Simulation summary

thermal ALD of ScSi on Sc/Si-terminated ScSi(010) (axes c < a < b) from ScCp2Cl, then Si2H6 (doses: 10 Pa for 2 s then 100 Pa for 10 s, with 5 s purges) was studied in a mean-field microkinetic model on rev-vdW-DF2 (worse than guessing on published processes) (remark: this model missed its lab check; the model has no silicide that is richer in Si; the model has no sink for the precursor's carbon, so any that stays limits growth; no growth of ScSi; that may be false, as this functional puts deposition too far uphill), where its net Sc atom uptake per ALD cycle at 100 °C equals 0.00 atoms/nm².